First-principles data

* orthorhombic Gd₂ReC₂ (gadolinium rhenium carbide) (Pnma): r2SCAN+rVV10 cell volume per atom 16.9 A^3/atom
* orthorhombic Y₂Ge (yttrium germanide) (Cmcm), spin-orbit: if heavy: r2SCAN with the coupling to phonons electronic heat capacity coefficient calculated with r2SCAN, after any correction for spin-orbit interaction 2.01 mJ/(mol K²)
* ScMn2Pd9 (P4/mmm): r2SCAN cell volume per atom 15.2 A^3/atom
* orthorhombic intermetallic K₂AgAu(001) (Amm2): r2SCAN E_surf 0.16 J m⁻²
* triclinic Cu₃In₃O₈ (copper indium oxide) (P1̄): r2SCAN+rVV10 ρ_calc 6.30 g/cm³, energy relative to competing phases 222 meV atom⁻¹, cohesion energy 4.23 eV atom⁻¹
* tetragonal MgLi₂GeS₄ (I4̄): r2SCAN bulk modulus 42 GPa
* triclinic Mn₅Cr₄O₁₂ (manganese chromium oxide) (P1̄): r2SCAN+U modulus of rigidity (G) 60 GPa, E 161 GPa
* cubic intermetallic Zr₆AgIn (Fm3̄m): r2SCAN magnetic moment per atom 0.00 μ_B/atom